tetragonal MoNb$_{2}$Ni [P4/mmm], vanadium replacing Nb, substituted fraction x = 1/16
functional: r2SCAN
remark: doubtful: the result may have an error that comes from the set-up or the analysis
substitution energy E$_{sub}$: -0.20 eV

orthorhombic SSe$_{2}$Sr$_{3}$ [Immm], (010) surface, 9.2 Å thick film
functional: rSCAN
ionization potential (IP): 4.74 eV

monoclinic Ag$_{5}$La$_{4}$Pd$_{2}$ [P2/m], (100) surface, 22.1 Å thick film
functional: PBEsol
near-Fermi-level density of states (DOS, window half-width ≈ 0.2 eV): 0.721 states/eV per atom

Zn4Al [C2/m]
functional: HSE06
calculated E$_{g}$: 0.00 eV

orthorhombic Bi$_{2}$Ti [Fddd], (010) surface, 7.6 Å thick film
functional: HSE06
remark: doubtful: it includes the strain energy of another functional's geometry
E$_{surf}$: 0.82 J m⁻²

orthorhombic AgCu$_{5}$ [Cmmm], (010) surface, 5.5 Å thick film
functional: HISS
work function Φ: 4.40 eV

SrAu6Si [R-3m]
functional: MACE-MPA-0 (machine-learned potential)
E$_{f}$: -0.30 eV/atom

tetragonal Br$_{2}$Cl$_{2}$MgRb$_{2}$ [I4/mmm]
functional: TASK
directionally averaged hole effective mass (harmonic mean): 2.396 m_0

monoclinic Mg$_{7}$YZn$_{5}$ [Cm], neutral Mg vacancy defect (next to 6 Mg, 2 Y and 4 Zn), supercell of 26 atoms
functional: r2SCAN+rVV10
near-Fermi-level density of states (DOS, window half-width ≈ 0.4 eV): 0.366 states/eV per atom

SrCa2ZnO4 [Cmcm], Al substituting for Zn, 1 in 4
functional: optPBE-vdW
remark: doubtful: it includes the strain energy of another functional's geometry
substitution energy E$_{sub}$: -1.77 eV

cubic NbO$_{8}$Sr$_{6}$ [Fm$\bar{3}$m], neutral O vacancy defect (5-fold site), supercell of 30 atoms
functional: AM05
near-Fermi-level density of states (DOS, window half-width ≈ 0.4 eV): 0.424 states/eV per atom

orthorhombic Au$_{13}$Cu$_{3}$ [Amm2], neutral Cu-on-Au antisite (site 1 of 7), supercell of 32 atoms
functional: r2SCAN
average nearest-neighbor outward relaxation at the defect site: -0.060 Å
maximum host-atom displacement: 0.191 Å

orthorhombic CuNi$_{3}$V$_{4}$ [Fmm2]
functional: r2SCAN
average bond length from Cu to its 12 closest atoms: 2.551 Å

monoclinic N$_{5}$Nb$_{2}$Zr$_{3}$ [C2/m], (110) surface, 12.0 Å thick film
functional: WC
work function Φ: 2.93 eV

trigonal IrTe$_{2}$Zr$_{6}$ [P31m], neutral Ir-on-Te antisite, 27-atom cell, chemical potentials of the pure elements
functional: r2SCAN
defect formation enthalpy ΔH$_{f}$: 0.99 eV

orthorhombic AlAsInP [Pmn2$_{1}$], (100) surface, 4.1 Å thick film
functional: r2SCAN+rVV10
calculated minimum direct band gap: 2.190 eV